r2SCAN meta-GGA gives SnO2 (tetragonal, P42/mnm) with 4.17% Bi occupancy of the Sn site (1.1×10²¹ cm⁻³) (periodic array of neutral dopants, at the undoped r2SCAN lattice, site symmetry mmm) (remark: not checked against measurements) an average Bi nearest-neighbor distance of 2.172 Å, a smallest first-neighbour distance around bismuth of 2.153 Å, a longest bond length around Bi of 2.182 Å, a Bi displacement from the substitutional site of 0.00 Å, a M_tot per dopant of 0.93 Bohr magnetons and a mean radius R1 of the replaced atom's first coordination shell in the dopant-free host of 2.064 Å.
r2SCAN meta-GGA gives Si3Ge (P-4m2) with Bi on 2.08% of the Ge sites (2.5×10²⁰ cm⁻³) (ordered alloy, periodic array of neutral dopants, at the undoped r2SCAN lattice, site symmetry -42m) (remark: not checked against measurements) an average Bi nearest-neighbor distance of 2.632 Å, a Bi displacement from the substitutional site of 0.00 Å and a mean radius R1 of the replaced atom's first coordination shell in the dopant-free host of 2.396 Å.
r2SCAN meta-GGA predicts that F-43m SiGe containing 7.3×10²⁰ cm⁻³ of Bi_Si defects (3.12% of Si sites) (ordered alloy, neutral dopants in a periodic supercell, undoped r2SCAN lattice parameters, -43m site symmetry) (remark: not checked against measurements) has an average Bi nearest-neighbor distance of 2.674 Å, a Bi displacement from the substitutional site of 0.00 Å and a mean radius R1 of the replaced atom's first coordination shell in the dopant-free host of 2.402 Å.
r2SCAN meta-GGA predicts that SiGe (space group F-43m) doped with Bi to 1.5×10²¹ cm⁻³ (6.25% substitution of Ge) (ordered alloy, neutral dopants in a periodic supercell, undoped r2SCAN lattice parameters, -43m site symmetry) (remark: not checked against measurements) has an average Bi nearest-neighbor distance of 2.637 Å, a Bi displacement from the substitutional site of 0.00 Å and a mean radius R1 of the replaced atom's first coordination shell in the dopant-free host of 2.402 Å.
r2SCAN meta-GGA gives InAs (F-43m) with Bi on 1.56% of the As sites (2.8×10²⁰ cm⁻³) (periodic array of neutral dopants, at the undoped r2SCAN+rVV10 lattice, site symmetry -43m) (remark: not checked against measurements) an average Bi nearest-neighbor distance of 2.817 Å, a Bi displacement from the substitutional site of 0.00 Å and a mean radius R1 of the replaced atom's first coordination shell in the dopant-free host of 2.634 Å.